Simulation summary

Compound, Space group, System, measured, Functional, Remark, Formation energy [eV/atom]
cubic CaTiO3, Pm-3m, started as Cmmm, "CaTiO3 (Pnma): formation enthalpy -1660.6 kJ/mol, or -3.4422 eV/atom (298 K)", DFT-r2SCAN, -, -3.43
AuCuSn2, Pmma, -, -, SevenNet-l3i5 (machine-learned potential), -, -0.08
TiNb2MoC2, Cm, -, -, DFT-PBEsol, -, -0.52
MnSi, P6_3/mmc, B4-type starting model, MnSi (P213): formation enthalpy -14.48 kcal/mol (298 K), optB88-vdW, doubtful: it includes the strain energy of another functional's geometry, 0.29
ordered Sc0.6In0.4N, I4/mmm, -, -, MACE-MPA-0 (machine-learned potential), -, -1.03
Pt2CoNiSi4, Pm, -, -, AM05, doubtful: it includes the strain energy of another functional's geometry, -0.67
W2SeTe3, P3m1, -, -, DFT-r2SCAN, doubtful: it includes the strain energy of another functional's geometry, -0.16
ZnSiN2, R3m, -, -, DFT-r2SCAN, -, -0.64
Mn2OSe, I-4m2, -, -, DFT-PBE, not the ground state; doubtful: it includes the strain energy of another functional's geometry, -0.56
ScTaO4, P-4m2, -, -, DFT-PBEsol, -, -3.14
TaSbO5, I4mm, -, -, DFT-PBE, -, -1.75
NbMoCN, P3m1, -, -, DFT-PBE, -, -0.45
TaNb4N5, R-3m, -, -, DFT-PBEsol, doubtful: it includes the strain energy of another functional's geometry, -1.18
Pd2Ni2GeSi3, Pm, -, -, MACE-MPA-0 (machine-learned potential), -, -0.45
CdSnN2, R3m, -, -, MACE-MPA-0 (machine-learned potential), -, 0.33
W3ReS6Se2, P3m1, -, -, TPSS, doubtful: it includes the strain energy of another functional's geometry, -0.59
ordered InP0.75Sb0.25, Amm2, -, -, DFT (LDA), -, -0.15
ordered Sn0.125Ge0.875, Pmm2, -, -, DFT-PBE, -, 0.04
TiSnS4, C2/m, -, -, MACE-MPA-0 (machine-learned potential), doubtful: it includes the strain energy of another functional's geometry, -0.78
HfSnGe2O8, I-4m2, -, -, DFT-PBE, -, -2.00
ordered Zr0.75Hf0.25Se2, Pmm2, -, -, DFT (LDA), doubtful: it includes the strain energy of another functional's geometry, -1.26
InGaAlN3, P3m1, -, -, DFT (LDA), doubtful: it includes the strain energy of another functional's geometry, -0.96
LaBi2, Cmce, -, -, optB88-vdW, doubtful: it includes the strain energy of another functional's geometry, -0.69
CoTi2O4, Fd-3m, -, -, DFT-r2SCAN, -, -2.66